LAK predicts that Pb3Zr2SnO9 (Cm, no. 8) (remark: doubtful) has a hole effective mass (harmonic mean over directions) of 1.026 mₑ. mTASK predicts that Ba2HgAsBi (Cmc2_1, no. 36) has a hole effective mass (harmonic mean over directions) of 0.308 mₑ.